Computed values

intermediate in the aqueous cleavage of the Ge-Ge bond of Ge(GeH3)3-GeH3 (a cluster model of germanium) by water (helped by NH3), 3 further explicit waters, etchant at 1 mol/L, direct path with no adduct; at this point: with the bond broken and a new group on the center / B3LYP-D4/C-PCM / Ge-Ge distance (bond to the leaving group): 4.175 Å / Ge-O distance (new bond): 1.862 Å / angle between the new bond and the bond to the leaving group: 51 degrees
GaAl3P4 (space group P-43m, #215), sulfur-on-phosphorus substitution (S(P)), ordered alloy, elemental reference states for all atomic chemical potentials / r2SCAN with HSE06 band edges (remark: not checked against measurements) / formation energy with Fermi level in mid gap: -0.59 eV / most stable charge with Fermi level in mid gap: 1 e
the aqueous cleavage of the Ge-O bond of Ge(GeH3)2(OH)-OGeH3 (a cluster model of germanium's native oxide) by HCl, 3 further explicit waters, etchant at 1 mol/L, its parts already together, associative path / PBE0-D3(BJ)/SMD//B3LYP-D4 (remark: this method missed its lab check) / Gibbs energy of the reactant complex relative to the separated reactants (25 °C): 3.9 kJ/mol / Gibbs energy of the first transition state relative to the separated reactants (Ge-Cl forms and H transfer, 25 °C): 19.9 kJ/mol / Gibbs energy of the intermediate relative to the separated reactants (adduct, 25 °C): 11.1 kJ/mol / Gibbs energy of the product complex relative to the separated reactants (25 °C): -7.6 kJ/mol
bixbyite In2O3 (space group Ia-3, #206), indium monovacancy adjacent to a nitrogen-on-oxygen substitution (V(In)–N(O)), In site with O coordination number 6 and average bond distance 2.19 Å, supercell moment 1 μB for charge +1, 2 μB for charge 0, metastable atomic arrangement for charge +1 / DFT-HSE06 (remark: one charge is never the lowest (negative U); from an extrapolated curve; such values missed their lab check) / relaxation energy (charge 0, from the geometry of charge +1): 1.50 eV / Huang Rhys factor (charge 0, from the geometry of charge +1): 51
structurally amorphous Ir50Ta50, generated by melt quenching / DFT-PBEsol (remark: a learned potential made the glass) / shortest distance from Ir to the nearest Ir: 2.50 Å / shortest distance from Ir to the nearest Ta: 2.44 Å / shortest distance from Ta to the nearest Ta: 2.61 Å
Ni (space group Fm-3m), free-standing 2.2 nm thick (111) film, 11 atomic layers / DFT-PBEsol / density of states at the Fermi level: 1.71 states/(eV atom)
amorphous GaF3 (a-GaF3), ligand transfer F* + SiCl2(CH3)2 → Cl* + SiFCl(CH3)2, which hands Cl to a top Ga atom (originally bonded to 5 F), A = 1.39 nm² per surface cell / transition-state theory on RPBE//r2SCAN+rVV10 (remark: r2SCAN+rVV10 missed its lab check on barriers; one site of one small amorphous model) / log10 of the rate of crossing the barrier in s⁻¹ (from the gas at 1 Torr, per free site, 150 °C): -7.8 / log10 of the rate of crossing the barrier in s⁻¹ (from the gas at 1 Torr, per free site, 250 °C): -6.3 / log10 of the rate of crossing the barrier in s⁻¹ (from the gas at 1 Torr, per free site, 350 °C): -5.2
gaseous Ru(MeCp)(CH3) / ωB97X-D3(BJ) / dipole moment: 1.32 D
Zn monomer on bare TiC(100) / rev-vdW-DF2 (remark: the same calculation in r2SCAN+rVV10 missed its lab check on barriers) / hopping diffusion barrier in the easiest direction: 0.089 eV
transition state of the gas-phase protolysis Si(CH3)(N(CH3)2)(NH2)2 + NH3 → Si(N(CH3)2)(NH2)3 + CH4, reaction path with 2S+1 = 1 / ωB97X-D3(BJ) / magnitude of the imaginary frequency: 1185 cm-1 / Si-H distance (additional bond between the two reactants): 1.94 Å / Si-H Mayer bond order (additional bond between the two reactants): 0.15 / total Hirshfeld charge on the first reactant's atoms: -0.20 e
reaction RuCp2* + H* → Ru(Cp)* + CpH* on Al/Ru-terminated RuAl(110) / harmonic transition-state theory on rev-vdW-DF2 (remark: this method missed its lab check on barriers; the path may rise further; a lower path, on which other bonds change too, may exist; only an estimate, as no saddle converged) / log10 of the forward rate constant in s⁻¹ (200 °C, per site at unit coverages): 1.5 / log10 of the forward rate constant in s⁻¹ (300 °C, per site at unit coverages): 3.4 / log10 of the forward rate constant in s⁻¹ (400 °C, per site at unit coverages): 4.7 / log10 of the backward rate constant in s⁻¹ (300 °C, per site at unit coverages): -9.6
RuSi (space group Pm-3m, #221), [210] tensile deformation with full transverse and shear relaxation / RPBE (remark: the same calculation in r2SCAN missed its lab check; in r2SCAN an instability sets in before the peak) / ideal tensile strength (first peak of the true stress): 25.4 GPa
bare Mo(110), surface Mo atom (bonded to 10 Mo, and to Cl and Si of the adsorbate; 0.1 Å above the adsorbate-free surface's top heavy atom; one of 3 alike) beside reacted SiMeCl3 (split into CH3Si (on Mo) and 3 × Cl (on Mo)), coverage 0.89 per nm² / r2SCAN on r2SCAN+rVV10 geometries (remark: other products may be lower) / Bader charge of Mo (ground state): 0.27 e / Bader charge of Mo (with the core hole, counting its charge): -0.18 e / range of the initial-state Mo 3d5/2 shifts over the like atoms (highest less lowest): 0.15 eV
HfZrO4 (space group Cmmm, #65), phosphorus-on-oxygen substitution (P(O)), Wyckoff site 4g with 1 Hf and 2 Zr neighbors at an average distance of 2.10 Å / r2SCAN with HSE06 band edges (remark: this method missed its lab check) / highest stable charge: 7 e
gaseous AsO2Br, name: bromodioxoarsenic / binary-encounter-Bethe (BEB) theory on Hartree-Fock orbitals with an ωB97M-V threshold (remark: not checked against measurements) / total electron-impact ionization cross section at 12 eV: 0.0130 Å²
2H-MoSe2 (space group P63/mmc), Ir on Mo's site / DD-RSH-CAM (remark: a lower state may be missing) / zero phonon line (electron capture at charge +1): 0.88 eV / relaxation energy (electron capture at charge +1): 0.08 eV / emission peak if radiative (electron capture at charge +1): 0.80 eV / emission width at 300 K (electron capture at charge +1): 0.15 eV
amorphous phase of In-Ga-Zn-O with 1:2:1 cation stoichiometry, O atom (bonded to 1 In, 1 Ga and 1 Zn; 3.05 Å from the defect) at an O vacancy (charge +2; the missing O was bonded to 1 In, 1 Ga and 1 Zn; nearest metals Zn at 2.4 Å, Ga at 2.8 Å, In at 2.9 Å, Ga at 3.1 Å and Ga at 3.2 Å) / DFT-r2SCAN (remark: not checked against measurements; a learned potential made the glass; without the cell's charged background, about 0.2 eV higher per unit of positive charge; with the core hole its sign may differ) / initial-state O 1s binding-energy shift (relative to its element's mean in the defect-free film): 0.62 eV / initial-state O 1s binding-energy shift (relative to the same atom without the defect): 0.38 eV
shorted capacitor of polar (Pca21) Hf0.5Zr0.5O2 (001) on Ti-ended TiN(111) and under Ta(110), 8 cation planes thick, ordered alloy, rock-salt TiN and bcc Ta strained to fit the film, abrupt single-domain model, polarization counted from cubic fluorite, at the top electrode / TASK on r2SCAN+rVV10 geometries (remark: the same calculation in r2SCAN+rVV10 missed its lab check; includes any change in the interface's bonding) / change in the electron barrier on polarization switching (pointing away from the electrode minus toward it): -0.75 eV
isolated Pb atom on defective free-standing ML GaSe (one V_Se, upper face) / rev-vdW-DF2 on r2SCAN+rVV10 geometries (remark: the same calculation in r2SCAN+rVV10 missed its lab check; may not be converged) / binding energy (at its deepest site, against the free atom, positive if bound): 2.45 eV / energy relative to the free atom (at the transition state for passing through): -0.45 eV / energy relative to an adatom on the pristine sheet (at its deepest site): -1.59 eV / energy relative to an adatom on the pristine sheet (at the transition state for passing through): 0.40 eV
MoSi2 (space group I4/mmm), cleavage through a sheet of P on Si sites in the (001) plane, C11b structure, 2.44 P per nm² or 1 per 4 primitive cells of the plane, neutral cell, cut between atomic planes 1.33 Å apart, with Si outermost on both sides / PBEsol on rescaled r2SCAN geometries (remark: not checked against measurements) / change in the rigid work of separation per P atom (from the pure crystal's): -0.94 eV / peak traction (in rigid separation, estimated at r2SCAN's peak opening): 34.8 GPa / relative change in the peak traction (from the pure crystal's, estimated at r2SCAN's peak opening): -3.0 %
Nb (space group Im-3m, #229), H_i-O_i defect pair, supercell of 108 sites, d(H–O) = 2.59 Å, 2 host neighbors in common, CN(H–Nb) = 4, CN(O–Nb) = 6 / RPBE on rescaled r2SCAN geometries (remark: not checked against measurements) / binding energy (positive if they attract): -0.059 eV
amorphous phase of In-Ga-Zn-O with 1:1:2 cation stoichiometry, O atom (bonded to 2 In and 2 Zn; to 2 In and 1 Zn without the defect; 3.17 Å from the defect) at an O vacancy holding one H (charge -1; as H on metal; the missing O was bonded to 1 In, 1 Ga and 2 Zn; nearest metals In at 1.6 Å, Ga at 1.6 Å, Zn at 2.5 Å, Ga at 2.9 Å and Zn at 2.9 Å) / DFT-r2SCAN (remark: not checked against measurements; a learned potential made the glass; metals trap two of the electrons, and in HSE06 such forms are almost never as stable as charge +1; without the cell's charged background, about 0.2 eV higher per unit of positive charge; with the core hole its sign may differ) / initial-state O 1s binding-energy shift (relative to its element's mean in the defect-free film): -0.57 eV / initial-state O 1s binding-energy shift (relative to the same atom without the defect): 0.36 eV
amorphous In-Zn oxide (In:Zn = 1:5), Zn atom (bonded to 4 O; 3.60 Å from the defect) at an O vacancy (charge 0; the missing O was bonded to 1 In and 3 Zn; nearest metals Zn at 1.6 Å, Zn at 2.1 Å, Zn at 2.3 Å, In at 2.6 Å and Zn at 3.3 Å) / LAK on r2SCAN geometries (remark: such values missed their lab check; a learned potential made the glass) / quadrupole coupling C_Q of ⁶⁷Zn: 18.4 MHz
InP(110) slab, initially bare, with I surface coverage of 10.9 atoms per square nanometre, A = 1.47 nm² per surface cell / r2SCAN+rVV10 (remark: a rebuilt layer, which a real surface needn't reach; from a provisional projection) / mean ICOHP of the intact back bonds to P before the modification (surface In bonded to 1 I of the added atoms): -4.36 eV / mean ICOHP of the intact back bonds to P after the modification (surface In bonded to 1 I of the added atoms): -4.12 eV
Ti_Si at the (101) twin boundary of MnP-type NiSi, solute on the Si site 1.8 Å away from the interface plane, boundary area of 1.01 nm² per solute atom / DFT-r2SCAN (remark: not checked against measurements) / segregation energy from a substitutional site in bulk NiSi (negative if bound): -0.46 eV
adsorbed layer of N atoms on Ir(100), lateral cell area: 1.19 nm² / optB88-vdW//rev-vdW-DF2 (remark: lies above a mixture of thinner and denser layers in rev-vdW-DF2) / mean formation energy per adsorbate (3.4 per nm², against N2(g)): -0.11 eV
Nb3 cluster adsorbed on clean alpha-Al2O3(0001), most stable configuration found, no reaction with the surface / DFT-PBEsol (remark: the same calculation in r2SCAN+rVV10 missed its lab check; a much lower form may have been missed; the program warned about an electronic state; the heaped form may be barely stable, or a saddle) / binding energy per atom against free atoms (positive if bound): 5.24 eV
InGaZnO4 (space group P2/m, #10), indium monovacancy adjacent to a gallium antisite on the zinc site (V(In)–Ga(Zn)), cation-ordered structure, In site coordinated by 6 O, average distance 2.19 Å, total magnetic moment 1 μB for q = -1 and 0 μB for q = -2 / HISS + one-dimensional multiphonon theory with HSE06 coupling (remark: such values missed their lab check badly, and real capture can be far faster) / direct multiphonon capture cross-section at 300 K (electron capture at charge -1): 1.2e-18 cm²
ferroelectric LiTaO3 (space group R3c, #161), niobium-on-lithium substitution (Nb(Li)) / r2SCAN with HSE06 band edges (remark: an unsure finite-size correction; such peaks were too low in GaN) / emission peak if radiative (hole capture at charge +3): 2.69 eV
Rh (space group Fm-3m, #225), brittle cleavage on a (111) plane containing an interstitial hydrogen layer, 5.33 H atoms/nm² (1 per 3 primitive surface cells), charge-neutral supercell, cleaved between atomic layers 2.19 Å apart / DFT-r2SCAN (remark: not checked against measurements; r2SCAN probably overstates the clean faces' magnetism) / relaxed work of separation (both faces together): 3.83 J/m²
Cu(dmap)2 adsorbed on Al-terminated θ-CuAl2(001) precovered with 16.4 H per nm², 1.83 nm² cell, dmap: 1-dimethylamino-2-propoxide / rev-vdW-DF2 (remark: the surface itself rearranges; a bond is so stretched that an adsorbate may be little more than its pieces; the layer rearranges into a higher form than its reference, and a lower one may exist; an adsorbed state may be short-lived; it may split as it lands; may include a further rebuilding of the surface) / shortest bond from adsorbate Cu to surface Cu: 2.45 Å / shortest bond from adsorbate Cu to surface Al: 2.53 Å / shortest bond from adsorbate O to surface Al: 1.80 Å / shortest bond from adsorbate N to surface Al: 2.14 Å / longest C-C bond length within the adsorbate: 1.55 Å / longest C-O bond length within the adsorbate: 1.46 Å
GaN, lithium interstitial defect adjacent to a boron-on-gallium substitution (Li(i)–B(Ga)), in the q = +1 charge state / DFT-r2SCAN (remark: such values missed their lab check, which had only other elements) / initial-state Ga 2p binding-energy shift from the perfect crystal (mean over 2 atoms 2.6 Å from the defect's centre): 0.81 eV / initial-state Ga 2p binding-energy shift from the perfect crystal (mean over 2 atoms 2.7 Å from the defect's centre): 0.62 eV / initial-state Ga 2p binding-energy shift from the perfect crystal (one atom 3.6 Å from the defect's centre): 0.51 eV / initial-state Ga 2p binding-energy shift from the perfect crystal (one atom 3.9 Å from the defect's centre): 0.39 eV / initial-state Ga 2p binding-energy shift from the perfect crystal (one atom 4.0 Å from the defect's centre): 0.38 eV